{"compound": "NbMnCo", "space_group": "Imma", "method": "r²SCAN", "energy of formation [eV/atom]": -0.1}
{"compound": "Ni3S4", "space_group": "Fd-3m", "method": "r²SCAN", "largest atomic moment [μB]": 0.47, "magnetisation [T]": 0.03, "size of the spin polarisation at Fermi level [%]": 59}
{"compound": "CrNiSi", "space_group": "Pnma", "system": "double counting: fixed, bands: pbesol, kelvin: 600", "method": "PBEsol+DMFT at 600 K with a fixed double counting, paramagnetic", "paramagnet's gap by DMFT [eV]": 0.0, "paramagnet's largest lasting local moment along one axis by DMFT [μB]": 2.74, "largest instantaneous local moment along one axis by DMFT [μB]": 3.21}
{"compound": "Ta19Ir18Cu3", "space_group": "Pmm2", "method": "r²SCAN", "energy of formation [eV/atom]": -0.5}